DFT results

Within DFT (r2SCAN), LaFeGeSi (P21/m) is found to have a plasma frequency of 1.94 eV, a rms Fermi velocity of 2.76 ×10⁵ m/s, a resistivity times mean free path of 39.2 ×10⁻¹⁶ Ω m², a lowest plasma frequency of 1.68 eV, a highest plasma frequency of 2.21 eV and a resistivity times mean free path along best axis of 31.7 ×10⁻¹⁶ Ω m².
Within r2SCAN shifted to the HSE06 gap + spin-orbit coupling, PbBiF5 (P1) is found to have a refractive index at long wavelengths of 1.87, an electronic permittivity of 3.48, a refractive index at 589 nm of 1.90, a birefringence at long wavelengths of 0.035, a birefringence at 589 nm of 0.040 and a Abbe number of 32.
Y4Sb2AsTe (P2/m) was studied in r2SCAN+rVV10, where its band centre from the Fermi level (filled shells, As 4s) equals -11.15 eV, its electrons per atom (filled shells, As 4p) equals 4.0, its band centre from the Fermi level (filled shells, As 4p) equals -3.04 eV, its electrons per atom (filled shells, Te 5s) equals 1.6, its band centre from the Fermi level (filled shells, Te 5s) equals -12.72 eV and its electrons per atom (filled shells, Te 5p) equals 4.5.
Within DFT (r2SCAN), PdPO4·H2O (C2/c) is found to have a magnetic moment of 0.0 μB/atom.